Calculated properties

bare WO3(001) in the monoclinic phase, reaction N2H4 → NHNH2* + H* (dissociative adsorption), 1.08 nm² cell by r²SCAN+rVV10 (remark: not checked against measurements; charge probably enters the slab's conduction band, so it's sensitive to the k-mesh and method) -> reaction energy with the separated reactants as the zero of energy, to the product -0.67 eV
the reaction Ni(CH3N(CH2)CH2CH2N(CH3)CH3)Cl2* → NiCl2* + CH3N(CH2)CH2CH2N(CH3)CH3* on Al/Ni-terminated NiAl(110) by rev-vdW-DF2 (remark: this method puts whole depositions too far uphill) -> ΔE_rxn (species adsorbed separately) -0.08 eV
conversion of the ring species cyclo[CCCH2CH2CCCH2CH]* to cyclo[CCCH2CH2CCCHCH]* with release of H* onto Ir(100) by r²SCAN+rVV10//rev-vdW-DF2 (remark: not checked against measurements) -> ΔE_rxn (species adsorbed separately) -0.26 eV
AlAs(110) slab, otherwise clean, reaction Cl* + H* → HCl(g) (recombinative desorption) at two top atoms that face each other across a trough (Al-Cl and As-H), 1.36 nm² cell by r²SCAN+rVV10 (remark: not checked against measurements) -> energy of reaction including desorption of the gaseous product 1.53 eV
dissociation of adsorbed SiHCl3 into SiHCl2* and Cl* on Si-terminated CoSi2(111) bearing 1.3 ⁱPr-amd per nm², 1.49 nm² cell, iPr-amd: N,N'-diisopropylacetamidinate by rev-vdW-DF2 (remark: not checked against measurements) -> ΔE_rxn (species adsorbed separately) -1.01 eV
splitting of surface-bound Si2H6 into surface-bound SiH3SiH2 and H on the Ni/Si-terminated (111) face of NiSi already carrying 2.6 PF3 adsorbates per square nanometer, 1.16 nm² cell by rev-vdW-DF2 (remark: not checked against measurements) -> ΔE_rxn (species adsorbed separately) -1.25 eV
amorphous Y2O3, reaction Y-O + HCl → Y-Cl + H-O of one molecule with one Y-O bond, at one 2.22 Å bond picked as typical, with the attacked Y bonded to 6 O, and the leaving O to 4 Y at angles of 104°, 106° and 135° to the bond by rev-vdW-DF2 on r²SCAN+rVV10 geometries (remark: the same calculation in r2SCAN+rVV10 missed its lab check on reaction energies; a learned potential made the glass; other bonds change too; the search is unsure in glasses with a metal; the molecule falls apart with no barrier; the attacked bond doesn't fully break; counted from a lower form of the glass) -> energy of reaction from the separated gas molecule and glass, negative when energetically favored -0.30 eV
*Al(CH3)3Cl + *NiCl → *Al(CH3)2Cl + *Ni(CH3)Cl on Al-terminated Ni2Al3(10-11) by RPBE//rev-vdW-DF2 (remark: this method puts whole depositions too far uphill) -> ΔE_rxn (species adsorbed separately) -0.30 eV
reaction N2H4* → 2 NH2* on Ru(0001) precovered with 1.3 dmpd per nm², 1.59 nm² cell, dmpd: 2,4-dimethylpentadienyl by r²SCAN+rVV10//rev-vdW-DF2 (remark: not checked against measurements) -> ΔE_rxn (species adsorbed separately) -1.88 eV
Ge(110) with every top Ge atom bearing a single F, etch step (*Ge)(*GeF)GeF2 + F(g) → (*GeF)GeF3 + *Ge• (F• breaking the Ge-Ge back bond; once the site has reacted with 1 F2), 1.36 nm² cell by HSE06-D3(BJ)//r²SCAN+rVV10 (remark: not checked against measurements) -> reaction energy with the separated reactants as the zero of energy -3.28 eV, E_rxn at the lowest-energy site found, separated reactants → product -3.49 eV
the reaction MoCl5* → MoCl4* + Cl* on Mo/Si-terminated tetragonal MoSi2(110) by optB88-vdW//rev-vdW-DF2 (remark: this method puts whole depositions too far uphill) -> ΔE_rxn (species adsorbed separately) -0.55 eV
dissociation step *CHCHO → *HCO + *CH on the (100) facet of Rh by RPBE//rev-vdW-DF2 (remark: not checked against measurements) -> ΔE_rxn (species adsorbed separately) -0.63 eV
H transfer to the surface (SiH3Cl* → SiH2Cl* + H*) on the Si-terminated (112) slab of tetragonal WSi2 with a preadsorbed Cl layer of 8.0 atoms nm⁻², 1.24 nm² cell by rev-vdW-DF2 (remark: not checked against measurements; the surface itself rearranges; the layer rearranges into a lower form than its reference; the layer rearranges into a higher form than its reference, and a lower one may exist; the layer has a lower arrangement that the search missed; may include a further rebuilding of the surface) -> ΔE_rxn (species adsorbed separately) 0.14 eV
elementary step CH3CH2OH* → CH3CHOH* + H* on Cl-covered Mo(110) with 8.9 preadsorbed Cl atoms per nm², 1.12 nm² cell by optB88-vdW//rev-vdW-DF2 (remark: not checked against measurements; the layer rearranges into a higher form than its reference, and a lower one may exist; an adsorbed state may be short-lived) -> ΔE_rxn (species adsorbed separately) 1.41 eV
the reaction ZrCpCl2* + AlH3Cl* → ZrHCpCl2* + AlH2Cl* on Al-terminated D023-ZrAl3(110) by rev-vdW-DF2 (remark: this method puts whole depositions too far uphill) -> ΔE_rxn (species adsorbed separately) -0.48 eV
hydroxylated α-Al2O3 (0001) with a bridging OH density of 15.3 nm⁻², reaction O-H* + BEt3 → O-BEt2* + C2H6 (first ligand exchange), 1.37 nm² cell by r²SCAN+rVV10 (remark: not checked against measurements; other bonds change too) -> final-state energy with the by-product desorbed, referenced to the isolated reactants -1.25 eV, energy of reaction with all products still adsorbed, relative to the isolated reactants -1.55 eV, energy required to desorb the gaseous product 0.29 eV
dissociation of adsorbed NiCl2 into adsorbed NiCl and adsorbed Cl on the Si-terminated (111) surface of NiSi2 precovered with 8.7 Cl per nm², 1.15 nm² cell by RPBE//rev-vdW-DF2 (remark: this method puts whole depositions too far uphill; the surface itself rearranges; the layer rearranges into a higher form than its reference, and a lower one may exist) -> ΔE_rxn (species adsorbed separately) -0.47 eV
a-MgSiO3, reaction Mg-O + NH3 → Mg-NH2 + H-O of one molecule with one Mg-O bond, at one 2.19 Å bond picked as typical, with the attacked Mg bonded to 6 O, and the leaving O to 1 Si and 3 Mg at angles of 90°, 90° and 99° to the bond by rev-vdW-DF2 on r²SCAN+rVV10 geometries (remark: the same calculation in r2SCAN+rVV10 missed its lab check on reaction energies; a learned potential made the glass; other bonds change too; the search is unsure in glasses with a metal) -> energy of reaction from the separated gas molecule and glass, negative when energetically favored 1.25 eV
reaction Al(CH3CH(CH2)CH3)(EtCp)* → Al(EtCp)* + CH3CH(CH2)CH3* on Al/Ru-terminated RuAl(110) by optB88-vdW//rev-vdW-DF2 (remark: this method puts whole depositions too far uphill; an adsorbate's ring lies on the surface, and has nearly left its metal) -> ΔE_rxn (species adsorbed separately) 0.03 eV
the reaction CHC* → CH* + C* on Si/Ti-terminated Ti5Si3(0001) by r²SCAN+rVV10//rev-vdW-DF2 (remark: not checked against measurements; run without spin, with rev-vdW-DF2's change with spin added; the program warned about an electronic state; an adsorbed atom has sunk below the surface) -> ΔE_rxn (species adsorbed separately) -2.07 eV
reaction Ta(NH2)(Cp)* → Ta(NH2)* + (Cp)* on N-terminated ε-TaN(10-11) by rev-vdW-DF2 (remark: this method puts whole depositions too far uphill) -> ΔE_rxn (species adsorbed separately) 0.72 eV
hydroxylated α-cristobalite SiO2(101) with 4.9 single silanols per nm², etch step (*O)3SiF + HF(g) + NH3(g) → (*O)2SiF2 + *OH + NH3(g) (HF breaking the Si-O back bond, with NH3 as the proton's relay), 1.63 nm² cell by r²SCAN+rVV10 (remark: not checked against measurements) -> energy change of reaction, separated reactants to products after desorption 0.05 eV, reaction energy from the separated reactants to the separated products, at the best site found -0.47 eV, energy of the adsorbed products relative to the separated reactants, before desorption -0.61 eV
reaction CuH* + H* → Cu* + H2* on Al/Cu-terminated η2-CuAl(001) (axes b < c < a) by optB88-vdW//rev-vdW-DF2 (remark: this method puts whole depositions too far uphill) -> ΔE_rxn (species adsorbed separately) 0.92 eV
a-Si:H with 10 at.% H (H12Si108 model), reaction Si-H + CH3OH → Si-OCH3 + H2 of one molecule with one Si-H bond, at one 1.5 Å bond picked as typical, with the attacked Si bonded to H at 1.50, Si at 2.38, Si at 2.39 and Si at 2.41 Å, and the leaving H to 1 Si by r²SCAN+rVV10 (remark: this method missed its lab check on reaction energies; a learned potential made the glass; some cells of the glass have a lower form) -> net reaction energy (zero at infinitely separated molecule and glass, byproduct evolved as free gas, exothermic negative) 0.09 eV
the reaction SiBrN(CH3)2* → N(CH3)2* + SiBr* on Si-terminated ZrSi2(021) (axes c < a < b) by rev-vdW-DF2 (remark: not checked against measurements) -> ΔE_rxn (species adsorbed separately) -0.78 eV
dissociation of SiH3CH3* into CH3* and SiH3* on the Si-terminated TaSi2(10-12) slab precovered by N(CH3)2 at 3.9 per nm², 1.53 nm² cell by optB88-vdW//rev-vdW-DF2 (remark: not checked against measurements; an adsorbed state may be short-lived; the surface itself rearranges; the layer rearranges into a higher form than its reference, and a lower one may exist) -> ΔE_rxn (species adsorbed separately) 0.33 eV
α-AlF3(01-12) at its fivefold-coordinated site, ligand transfer F* + Ga(NMe2)3 → NMe2* + GaF(NMe2)2, which hands NMe2 to a top Al atom (originally bonded to 5 F), 1.92 nm² cell by rev-vdW-DF2//r²SCAN+rVV10 (remark: not checked against measurements; other bonds change too) -> energy change of reaction, separated reactants to products after desorption 0.63 eV, energy change on desorption of the gaseous product 2.57 eV
amorphous GeSe, reaction Ge-Se + HF → Ge-F + H-Se of one molecule with one Ge-Se bond, at one 2.55 Å bond picked for a low transition state, with the attacked Ge bonded to 2 Se, and the leaving Se to 2 Ge at an angle of 107° to the bond by r²SCAN+rVV10 (remark: this method missed its lab check on reaction energies; a learned potential made the glass; the attacked bond doesn't fully break) -> energy of reaction from the separated gas molecule and glass, negative when energetically favored -0.19 eV
fluorinated m-HfO2(-111) with 18.3 F/nm², ligand transfer F* + AlCl(CH3)2 → Cl* + AlF(CH3)2, which hands Cl to a top Hf atom (originally bonded to 5 F and 3 O; already with 1 Cl in place of as many F), 1.31 nm² cell by RPBE//r²SCAN+rVV10 (remark: not checked against measurements; the ligand ends on another atom; the starting surface has a lower form; the surface is metastable, as it has a lower form) -> E(separated products) − E(most strongly bound state found) 0.53 eV
dissociation of adsorbed SiCl4 into adsorbed SiCl3 and adsorbed Cl on the Si-terminated (110) surface of Mo3Si precovered with 4.4 Cl per nm², 1.35 nm² cell by r²SCAN+rVV10//rev-vdW-DF2 (remark: not checked against measurements) -> ΔE_rxn (species adsorbed separately) -1.24 eV
dimer-reconstructed Si(100)-(2×1) surface with each dimer atom capped by one F, etch step (*Ge)(*Si)SiF2 + F(g) → (*Ge)SiF3 + *Si• (F• breaking the Si-Si back bond; once the site has reacted with 1 F2; Ge in place of one of the site's Si neighbours), 1.18 nm² cell by HSE06-D3(BJ)//r²SCAN+rVV10 with a CCSD(T) cluster correction (remark: not checked against measurements; the path was followed in a higher electronic state) -> reaction energy with the separated reactants as the zero of energy -3.98 eV
cyclo[CH(SiCl3)CHCHCHCH]* dissociating to (Cp)* + SiCl3* on the scandium/silicon-terminated ScSi(010) surface (axes c < a < b) by r²SCAN+rVV10//rev-vdW-DF2 (remark: not checked against measurements) -> ΔE_rxn (species adsorbed separately) -2.30 eV